{"compound": "isolated neutral Cd–Hf atom pair", "system": "lowest electronic state found, head-on collision, vs. center-of-mass energy", "method": "scalar-relativistic PBE0", "remark": "not checked against measurements; lacks spin-orbit coupling, which matters here", "distance of closest approach (at 1 eV) [Å]": 2.342, "distance of closest approach (at 3 eV) [Å]": 2.119, "distance of closest approach (at 10 eV) [Å]": 1.806, "distance of closest approach (at 30 eV) [Å]": 1.512, "distance of closest approach (at 100 eV) [Å]": 1.212}